With GGA-PBEsol, we obtain for a sheet of MgBr2 an electron affinity of 2.5 eV. With RPBE, we obtain for Fe2CuNi5 (Pmmm) a magnetic moment per atom of 1.1 μ_B/atom. With r²SCAN, we obtain for MnFeNi6 (P4/mmm) (-2.25% biaxial strain in the (110) plane) a magnetic moment per atom of 1.3 μ_B/atom. Calculations on Li7SbO6 (R3) with HSE06@PBE yield a calculated min. direct gap of 5.561 eV. Calculations on ZnSnO3 (Pca21) with PBE+D3(BJ) (remark: doubtful: it includes the strain energy of another functional's geometry) yield a formation energy per atom of -1.6 eV atom⁻¹. With SevenNet-0 (machine-learned potential), we obtain for Ba3Mg2CdB3O9F3 (R3) a B0 of 75 GPa. With GGA-PBEsol, we obtain for Cu2FeSnSe4 (Fmm2) a magnetic moment per atom of 0.0 μ_B/atom. With r²SCAN, we obtain for SnGe2S3 (C2/m) (remark: doubtful: the gap is so narrow that the bands may be crossed or inverted) a calculated min. direct gap of 0.032 eV. With r²SCAN, we obtain for HfZrVSe6 (P3m1) a density of electronic states g(E) within roughly 0.2 eV on either side of the Fermi level of 0.314 states/eV per atom, a spin polarization near EF of 1.44 % and a max. atomic spin moment ms of 1.977 Bohr magnetons. With PBE+D3(BJ), we obtain for SnBeS2 (Cm) a B0 of 29 GPa. With GGA-PBEsol, we obtain for Cd5S3Se2 (I-4m2) a formation energy per atom of -0.6 eV atom⁻¹. With SevenNet-0 (machine-learned potential), we obtain for In6P5As (C222) a volume of 27 Å³/atom.